PBE run on Ga4As3Bi (space group Pmm2) finished: heat of formation = -0.2 eV atom⁻¹
r2SCAN+rVV10 run on Mg2LiNi3In2 (space group P-4m2) (remark: doubtful: it includes the strain energy of another functional's geometry) finished: heat of formation = -0.2 eV atom⁻¹
optB86b-vdW run on ordered PtS0.5Se1.5 (space group P-1) (remark: doubtful: it includes the strain energy of another functional's geometry) finished: heat of formation = -0.4 eV atom⁻¹
rev-vdW-DF2 run on IrOS (space group P3m1) finished: heat of formation = -0.4 eV atom⁻¹
PBEsol run on MnZnTi2O6 (space group R3) (remark: doubtful: it includes the strain energy of another functional's geometry) finished: heat of formation = -2.4 eV atom⁻¹
PBEsol run on KRuSn2O6 (space group P4/mmm) finished: heat of formation = -1.0 eV atom⁻¹
PBEsol run on TaWAl (space group P-6m2) finished: heat of formation = 0.2 eV atom⁻¹
PBEsol run on ordered HgS0.5Se0.5 (space group P3m1) (remark: doubtful) finished: heat of formation = -0.2 eV atom⁻¹